Simulation summary

At the GAM level, Mg5Sn2 (C2/m) (remark: doubtful) shows a D(E) averaged from about 0.2 eV below to about 0.2 eV above EF of 0.424 states/eV per atom.

According to PET-MAD-S 1.6 (machine-learned potential), Ta8Hg (#139) (+0.8% strain applied along the [110] axis) has a volume of 18 Å³/atom.

According to DFT-PBEsol, SrFe2Se6 (P-31m) has a volume of 23 Å³/atom.

At the hybrid DFT (HSE06) level, Rb3SbF6 (#146) (biaxial ε∥ = -1%, (0001) plane) shows a calculated lowest direct bandgap of 5.660 eV, a strain energy per atom of 0.943 meV per atom and an average of the two in-plane principal stresses (tension taken as positive) of -0.585 GPa.

At the DFT (LDA) level, a sheet of HfSn2S6 (in-plane strain: +4.8%, biaxial) (remark: doubtful) shows a mh* (harmonic average over directions) of 1.376 m_e.

According to vdW-DF2, 4H-ZnS (P63mc) (+1.8% shear strain between [0001] and [1-100]) has a calculated bandgap of 1.6 eV. Experiment gives unstrained ZnS (4H, P63mc) a band gap of 3.85 eV.

According to DFT-PBEsol, SrB6 (#221) has a Hill shear modulus of 111.6 GPa, a polycrystalline Young's modulus (Hill) of 268.8 GPa, a C11 of 427.4 GPa, a C12 of 13.69 GPa, a C44 of 71.87 GPa and a Poisson's ratio (Voigt–Reuss–Hill average) of 0.204.

According to r2SCAN+D3(BJ), HfPt2S2Se4 (P3m1) (-1.6% biaxial strain in the (0001) plane) has a strain energy per atom of 6.313 meV per atom and an average of the two in-plane principal stresses (tension taken as positive) of -2.901 GPa.